When Pt₅Ir₂Rh₅ (C2/m, no. 12) is calculated with r2SCAN meta-GGA, the electric field gradient (EFG) Vzz at iridium nuclei is -0.90 ×10²¹ V/m², the (Vxx − Vyy)/Vzz at the Ir site is 0.59, the size of the Ir NMR quadrupolar coupling CQ is 17.7 MHz and the highest NQR transition frequency for Ir is 9.37 MHz.
When BaIrGa (P63/mmc) is calculated with r2SCAN meta-GGA, the electric field gradient (EFG) Vzz at iridium nuclei is 13.9 ×10²¹ V/m² and the (Vxx − Vyy)/Vzz at the Ir site is 0.00.
When Pd2PtZn4 (Cmmm) is calculated with r2SCAN meta-GGA, the electric field gradient (EFG) Vzz at platinum nuclei is 21.8 ×10²¹ V/m² and the (Vxx − Vyy)/Vzz at the Pt site is 0.47.
We ran r2SCAN meta-GGA on Zn₃Pt₄PdLa₂ (P4̄m2, no. 115) and found that its electric field gradient (EFG) Vzz at palladium nuclei is -0.45 ×10²¹ V/m².
When IrNi₃La₂Ge₄ (P4mm, no. 99) is calculated with r2SCAN meta-GGA, the electric field gradient (EFG) Vzz at iridium nuclei is -5.20 ×10²¹ V/m², the (Vxx − Vyy)/Vzz at the Ir site is 0.00, the size of the Ir NMR quadrupolar coupling CQ is 103 MHz and the highest NQR transition frequency for Ir is 51.3 MHz.
We ran r2SCAN meta-GGA on ZnPtRhCa₂ (Imm2, no. 44) and found that its electric field gradient (EFG) Vzz at platinum nuclei is -37.1 ×10²¹ V/m² and its (Vxx − Vyy)/Vzz at the Pt site is 0.63.
We ran r2SCAN meta-GGA on SnTiPt₂ (Cmcm, no. 63) and found that its electric field gradient (EFG) Vzz at platinum nuclei is 13.9 ×10²¹ V/m² and its (Vxx − Vyy)/Vzz at the Pt site is 0.52.
We ran r2SCAN meta-GGA on IrGd₃ (Pnma, no. 62) and found that its electric field gradient (EFG) Vzz at iridium nuclei is 23.9 ×10²¹ V/m², its (Vxx − Vyy)/Vzz at the Ir site is 0.54, its size of the Ir NMR quadrupolar coupling CQ is 471 MHz and its highest NQR transition frequency for Ir is 247 MHz.
When LaIrSi (P4/nmm) is calculated with r2SCAN meta-GGA, the electric field gradient (EFG) Vzz at iridium nuclei is -15.8 ×10²¹ V/m² and the (Vxx − Vyy)/Vzz at the Ir site is 0.00.
When Pt₅IrSc₄ (C2/m, no. 12) is calculated with r2SCAN meta-GGA, the electric field gradient (EFG) Vzz at iridium nuclei is -26.6 ×10²¹ V/m², the (Vxx − Vyy)/Vzz at the Ir site is 0.14, the size of the Ir NMR quadrupolar coupling CQ is 525 MHz and the highest NQR transition frequency for Ir is 263 MHz.
When PtMo₁₂Ge₃ (Pmmm, no. 47) is calculated with r2SCAN meta-GGA, the electric field gradient (EFG) Vzz at platinum nuclei is 1.41 ×10²¹ V/m² and the (Vxx − Vyy)/Vzz at the Pt site is 0.57.
When Au₂Ir₂La₅ (Cmce, no. 64) is calculated with r2SCAN meta-GGA, the electric field gradient (EFG) Vzz at iridium nuclei is -13.9 ×10²¹ V/m², the (Vxx − Vyy)/Vzz at the Ir site is 0.56, the size of the Ir NMR quadrupolar coupling CQ is 275 MHz, the highest NQR transition frequency for Ir is 145 MHz, the electric field gradient (EFG) Vzz at gold nuclei is 5.72 ×10²¹ V/m² and the (Vxx − Vyy)/Vzz at the Au site is 0.66.
When ScIrSn (P63/mmc) is calculated with r2SCAN meta-GGA, the electric field gradient (EFG) Vzz at iridium nuclei is 35.2 ×10²¹ V/m² and the (Vxx − Vyy)/Vzz at the Ir site is 0.00.
When HgK₂CsCl₅ (Immm, no. 71) is calculated with r2SCAN+rVV10, the electric field gradient (EFG) Vzz at mercury nuclei is 3.07 ×10²¹ V/m², the (Vxx − Vyy)/Vzz at the Hg site is 0.25, the size of the Hg NMR quadrupolar coupling CQ is 28.8 MHz and the highest NQR transition frequency for Hg is 14.5 MHz.
When AuIrTa (Imm2, no. 44) is calculated with r2SCAN meta-GGA, the electric field gradient (EFG) Vzz at tantalum nuclei is 2.61 ×10²¹ V/m², the (Vxx − Vyy)/Vzz at the Ta site is 0.66, the electric field gradient (EFG) Vzz at iridium nuclei is -11.7 ×10²¹ V/m² and the (Vxx − Vyy)/Vzz at the Ir site is 0.63.
We ran r2SCAN+rVV10 on HgGa2Te3S (P1) and found that its electric field gradient (EFG) Vzz at mercury nuclei is 7.85 ×10²¹ V/m², its (Vxx − Vyy)/Vzz at the Hg site is 0.96, its size of the Hg NMR quadrupolar coupling CQ is 73.4 MHz and its highest NQR transition frequency for Hg is 42.0 MHz.
We ran r2SCAN meta-GGA on InHgAgF₆ (P4₂nm, no. 102) and found that its electric field gradient (EFG) Vzz at mercury nuclei is 9.31 ×10²¹ V/m², its (Vxx − Vyy)/Vzz at the Hg site is 0.11, its size of the Hg NMR quadrupolar coupling CQ is 87.1 MHz and its highest NQR transition frequency for Hg is 43.7 MHz.
When CuHg2GaSe4 (I-42m) is calculated with r2SCAN+rVV10, the electric field gradient (EFG) Vzz at mercury nuclei is -9.25 ×10²¹ V/m² and the (Vxx − Vyy)/Vzz at the Hg site is 0.00.
When Sr2PtGa7 (P-4m2) is calculated with r2SCAN meta-GGA, the electric field gradient (EFG) Vzz at platinum nuclei is -8.37 ×10²¹ V/m² and the (Vxx − Vyy)/Vzz at the Pt site is 0.00.
When Ir₃Ti₂Zr₃ (P6₃/mcm, no. 193) is calculated with r2SCAN meta-GGA, the electric field gradient (EFG) Vzz at iridium nuclei is 5.00 ×10²¹ V/m², the (Vxx − Vyy)/Vzz at the Ir site is 0.24, the size of the Ir NMR quadrupolar coupling CQ is 98.6 MHz and the highest NQR transition frequency for Ir is 49.8 MHz.
We ran r2SCAN meta-GGA on Cu4Au4Zn (I4/mmm) and found that its electric field gradient (EFG) Vzz at gold nuclei is 2.71 ×10²¹ V/m² and its (Vxx − Vyy)/Vzz at the Au site is 0.70.
When Ag₄PtCa₅ (P4/mmm, no. 123) is calculated with r2SCAN meta-GGA, the electric field gradient (EFG) Vzz at platinum nuclei is -5.15 ×10²¹ V/m² and the (Vxx − Vyy)/Vzz at the Pt site is 0.00.
We ran r2SCAN meta-GGA on AuRh₂Ca₃ (P4/mmm, no. 123) and found that its electric field gradient (EFG) Vzz at gold nuclei is -6.67 ×10²¹ V/m², its (Vxx − Vyy)/Vzz at the Au site is 0.00, its size of the Au NMR quadrupolar coupling CQ is 88.3 MHz and its highest NQR transition frequency for Au is 44.1 MHz.
We ran r2SCAN meta-GGA on AgPtLa₂Ge₄ (Amm2, no. 38) and found that its electric field gradient (EFG) Vzz at platinum nuclei is 2.54 ×10²¹ V/m² and its (Vxx − Vyy)/Vzz at the Pt site is 0.74.